Calculated properties

Y2BeAlBO7 in P21 by DFT (r2SCAN) => electron effective mass along b 0.92 m₀, m_e* (21° from [10−1]) 1.0 m₀, m_e* (3° from [101]) 1.1 m₀
monoclinic Na3OsO6H2 in P21/m by DFT (r2SCAN) => m_e* (2° from [101]) 4.9 m₀, effective electron mass m*_e (∥ [10−1]) 30 m₀, electron effective mass along b 46 m₀
MgAs2Te4 in R-3m by r2SCAN+rVV10 => in-plane electron effective mass m*_ab 0.19 m₀, m_e*[001] 0.31 m₀
K2PbF6 in P-3m1 by DFT (r2SCAN) => in-plane electron effective mass m*_ab 0.89 m₀, m_e*[001] 1.3 m₀
PbInTiI6 in P1 by r2SCAN+U+rVV10 => m_e* (14° from [111]) 4.3 m₀, m_e* (11° from [11−1]) 7.7 m₀, m_e* (10° from [1−1−1]) 12 m₀
rhombohedral ABBF (NH4Be2(BO3)F2) in R3 by r2SCAN+rVV10 => in-plane electron effective mass m*_ab 0.63 m₀, m_e*[001] 0.50 m₀
triclinic C10H8CoN2O6V2 in P-1 by r2SCAN+rVV10 => electron eff. mass (19° off the (100) normal) 5.3 m₀, conduction-band effective mass at 15° to the b direction 17 m₀
rhombohedral MgCaLi2Cl6 in R3 by DFT (r2SCAN) => in-plane electron effective mass m*_ab 1.3 m₀, m_e*[001] 1.9 m₀
hexagonal Rb6Si10O23 in P-62m by DFT (r2SCAN) => in-plane electron effective mass m*_ab 0.49 m₀, m_e*[001] 0.52 m₀
triclinic ReRbH2Cl8 in P-1 by r2SCAN+rVV10 => conduction-band effective mass at 14° to the b direction 2.1 m₀, electron eff. mass (17° off the (100) normal) 2.2 m₀
monoclinic Fe4OF6 in C2/c by r2SCAN+U => electron m* at 26° relative to the c axis 0.54 m₀, electron effective mass along b 0.59 m₀, effective electron mass m*_e (∥ [10−1]) 0.62 m₀
C17H15BrN2O2 in P-1 by r2SCAN+rVV10 => electron m* at 12° relative to the c axis 11 m₀, electron eff. mass (13° off the (100) normal) 42 m₀
Tl2MoF5 in C2/c by r2SCAN+U => electron effective mass along b 0.55 m₀, electron eff. mass (5° off the (100) normal) 0.56 m₀, electron m* at 5° relative to the c axis 0.71 m₀
triclinic C9H7Cl2NO in P-1 by r2SCAN+rVV10 => conduction-band effective mass at 5° to the b direction 1.9 m₀, electron effective mass in a direction tilted 13 degrees from the a axis 3.1 m₀, electron effective mass at 14° from the normal to the ab plane 6.1 m₀
tetragonal Cu2SrBaSe2F2 in P4mm by DFT (r2SCAN) => in-plane electron effective mass m*_ab 0.28 m₀, m_e*[001] 0.47 m₀
triclinic C12H14Cl4N4O2Pt in P-1 by r2SCAN+rVV10 => m_e* (8° from [01−1]) 1.9 m₀, m_e* (19° from [011]) 9.2 m₀, electron effective mass in a direction tilted 6 degrees from the a axis 18 m₀
rhombohedral CaTlSeBr in R3m by r2SCAN+rVV10 => in-plane electron effective mass m*_ab 1.1 m₀, m_e*[001] 1.3 m₀